Formula	Symmetry	System	Functional	Remark	Result	experimental value
ordered CuI0.75Br0.25	Cm, #8	-	r2SCAN meta-GGA	-	theoretical density 4.81 g/cm^3; E_compound − E_competing phases 11 meV atom⁻¹; cohesive energy per atom 2.83 eV atom⁻¹	-
Nb3Fe8Zn	P3m1, #156	-	r2SCAN meta-GGA	-	largest atomic magnetic moment 3.19 μ_B; net magnetization 0.00 T; abs((N_↑ − N_↓)/(N_↑ + N_↓)) at E_F 0.00 %; FM stabilisation energy against the most favourable competing order -43 meV per magnetic atom	-
BiRu2O5	Pnn2, #34	-	r2SCAN+rVV10	-	theoretical density 8.35 g/cm^3; E_compound − E_competing phases 152 meV atom⁻¹; cohesive energy per atom 4.85 eV atom⁻¹	-
Cu2Hg2SnO5	P-1, #2	-	r2SCAN+U+rVV10	-	theoretical density 8.32 g/cm^3; E_compound − E_competing phases 133 meV atom⁻¹	-
Zr2FePt	Pmma, #51	-	r2SCAN meta-GGA	-	theoretical density 9.74 g/cm^3; E_compound − E_competing phases 122 meV atom⁻¹; cohesive energy per atom 6.00 eV atom⁻¹; density of states at the Fermi level 0.69 per eV per atom	-
NaCl-type tin(II) selenide	-	-	r2SCAN+rVV10	-	theoretical density 6.13 g/cm^3; E_compound − E_competing phases 40 meV atom⁻¹; cohesive energy per atom 3.52 eV atom⁻¹; density of states at the Fermi level 0.01 per eV per atom	SnSe (Pnma): cohesive energy 619 kJ/mol, or 3.21 eV per atom (heats of formation); SnSe (orthorhombic, Pnma): density 6.19 g/cm³
Mo5P3	I4/mcm, #140	-	r2SCAN+rVV10	-	computed E_g 0.00 eV	-
Fe8Ti3O18	P3, #143	-	r2SCAN+U	-	largest atomic magnetic moment 3.93 μ_B; net magnetization 0.00 T; FM stabilisation energy against the most favourable competing order -191 meV per magnetic atom	-
MgAl2Se4	R-3m, #166	-	HSE06 hybrid DFT	-	computed E_g 2.05 eV	-
Mn3Co	Immm, #71	-	r2SCAN meta-GGA	-	compression modulus 113 GPa	-
CrB-type vanadium monoboride	-	-	r2SCAN meta-GGA	-	compression modulus 288 GPa	-
Ti3(CN2)4	P63/mmc, #194	double counting: fixed, bands: r2scan, kelvin: 600	r2SCAN+DMFT at 600 K with a fixed double counting, paramagnetic	-	DMFT spectral gap in the paramagnetic state 0.0 eV; maximum single-axis long-lived local moment of the paramagnetic phase from DMFT 0.45 μ_B; maximum DMFT instantaneous local moment √⟨m_z²⟩ 1.50 μ_B	-
Tb2FeGa8	P4/mmm	-	r2SCAN meta-GGA	-	atomic volume 18.0 Å3/atom	-
rocksalt cadmium(II) sulfide	-	-	HSE06 hybrid DFT	-	computed smallest direct gap 2.88 eV	CdS (hexagonal, P63mc): band gap 2.42 eV
Th14SbAs6O7N7	P3, #143	-	r2SCAN+rVV10	-	G 74 GPa; Young's modulus of elasticity 187 GPa	-
HfSnWSe6	P-31m, #162	-	r2SCAN+rVV10	-	atomic volume 24.9 Å3/atom	-
Ba5NiO2	C2/m	-	r2SCAN meta-GGA	-	theoretical density 3.59 g/cm^3; E_compound − E_competing phases 21 meV atom⁻¹; cohesive energy per atom 3.94 eV atom⁻¹; density of states at the Fermi level 0.23 per eV per atom	-
chromium trifluoride	Pnma, #62	-	r2SCAN+U	-	theoretical density 3.58 g/cm^3; E_compound − E_competing phases 35 meV atom⁻¹	CrF3 (R-3c): density 3.8 g/cm³ (288 to 298 K)
Li5Mn2P3O6	P2	-	HSE06 hybrid DFT	-	atomic volume 12.6 Å3/atom	-
Cu3GaO3	C2/m	-	r2SCAN meta-GGA	the magnetic order is undecided	magnetic moment per atom 0.06 Bohr magnetons per atom	-
RhAs4	C2/m, #12	-	r2SCAN+rVV10	-	theoretical density 6.51 g/cm^3; E_compound − E_competing phases 44 meV atom⁻¹; cohesive energy per atom 3.97 eV atom⁻¹; density of states at the Fermi level 0.01 per eV per atom	-
SrSc2O2	Cmmm, #65	-	r2SCAN meta-GGA	-	atomic volume 20.3 Å3/atom	-
CsAgMoS4	I-4, #82	-	derived from AFQMC on cohesion (with the RPA's size correction)	-	correlation part of the cohesive energy 2.44 eV atom⁻¹	-
lithia	P-6, #174	(10-10) face	r2SCAN meta-GGA	perhaps lowered by a distortion	surface energy σ 0.73 J/m^2	-